Compound; Case; Theory; Remark; Arrhenius activation energy of molecular desorption (400 °C) [eV]; Log10 of the prefactor of molecular desorption in s⁻¹ (400 °C); Log10 of the rate constant of molecular desorption in s⁻¹ (250 °C); Log10 of the rate constant of molecular desorption in s⁻¹ (400 °C); Log10 of the rate constant of molecular desorption in s⁻¹ (550 °C)
clean (110) surface of tungsten; "WF6 adsorbed on a full inhibitor layer of aniline (bound by aniline → C6H6N* + ½ H2; 2.7 per nm²), 1.48 nm² surface unit cell"; transition-state theory on r2SCAN+rVV10; "not checked against measurements; the adsorbed precursor is ionized, so this holds only at about one per cell; with estimated vibrations"; 1.05; 15.5; 5.3; 7.6; 9.0